trigonal LiCoPdF6 (P-31c, No. 163) by r²SCAN -> largest atomic moment 1.39 μB, magnetisation 0.00 T, lead of parallel spins over the best other order -135 meV per magnetic atom
CsAl2I7 (I41) by GGA-PBE -> volume 77.5 Å³/atom